Compound; System; Theory; Remark; Result
unterminated amorphous Al2O3; one impact of a neutral 50 eV Ar atom, normal incidence, impact parameters 0.79 Å to O (0.6 Å deep) and 0.88 Å to Al (1.2 Å deep), slab at 0 K, depth measured from the topmost host atom, positive inward; r2SCAN molecular dynamics; "one trajectory, not a mean; a learned potential made the glass"; "depth of the projectile (at 31.6 fs) 0.48 Å; depth of the projectile (at 52.6 fs) 0.62 Å; depth of the projectile (at 79.8 fs) 0.33 Å; depth of the projectile (at 101.3 fs) -0.12 Å; depth of the projectile (at 139.3 fs) -1.07 Å; depth of the projectile (at 157.9 fs) -1.55 Å"
α-quartz SiO2(0001) with 9.7 geminal silanols/nm² and 2.8 added HF/nm²; one impact of a neutral 25 eV Ar atom, incident normal to the surface, aimed at a point 0.1 Å from the highest Si atom, on a line 1.57 Å from H 1.6 Å above the top and 1.78 Å from O 1.6 Å above the top, slab at 0 K, depths below the host's highest atom, with negative values above it; r2SCAN molecular dynamics; one trajectory, not a mean; "depth of the projectile (at 37.1 fs) -0.87 Å; depth of the projectile (at 40.1 fs) -0.68 Å; depth of the projectile (at 99.8 fs) -0.09 Å; depth of the projectile (at 196.9 fs) -1.25 Å; depth of the projectile (at 258.3 fs) -2.44 Å; depth of the projectile (at 351.9 fs) -4.28 Å"
F-terminated Si(100)-(2×1) (one F per dimer atom); one impact of a neutral 5 eV F atom, incidence normal to the surface, impact site 0.1 Å from the uppermost Si atom, passing 0.59 Å from F sitting 1.5 Å above the top and 0.10 Å from Si sitting at the top, target at 0 K, depths relative to the host's topmost atom, positive down; r2SCAN molecular dynamics; one trajectory, not a mean; depth of the projectile (at 459.1 fs) -1.63 Å